slab model of the cubic HfO2 (100) surface (Fm-3m, free-standing, 5 cation layers), symmetry-restricted, without adsorbates | r2SCAN+rVV10 (remark: not checked against measurements; keeps its phase only while its symmetry is held) | bond length averaged over cation layer 1 as counted from each of the two surfaces: 2.074 Å | bond length averaged over cation layer 2 as counted from each of the two surfaces: 2.164 Å | bond length averaged over cation layer 3 as counted from each of the two surfaces: 2.187 Å
isolated slab with 6 metal-atom layers built from bulk antipolar Pbca ZrO2 in the (010) orientation, orientation given for a 10.1 × 5.3 × 5.1 Å bulk cell, each surface with 2 NH in place of 2 O per 51 Å² | r2SCAN+rVV10 (remark: not checked against measurements) | bond length averaged over cation layer 1 as counted from each of the two surfaces: 2.091 Å | bond length averaged over cation layer 2 as counted from each of the two surfaces: 2.145 Å | bond length averaged over cation layer 3 as counted from each of the two surfaces: 2.150 Å
freestanding (100)-oriented Hf0.5Zr0.5O2 thin film 2 cation layers thick, cut from the ferroelectric orthorhombic Pca2_1 phase, polarization axis c, Hf/Zr/Hf/Zr plane sequence, bare slab, positive and negative faces refer to the as-cut polarization | r2SCAN+rVV10 (remark: not checked against measurements; the film left that phase as it relaxed, and what it became depends on the search) | avg. bond length (cation layer no. 1 from the +P surface): 2.026 Å | avg. bond length (cation layer no. 2 from the +P surface): 2.026 Å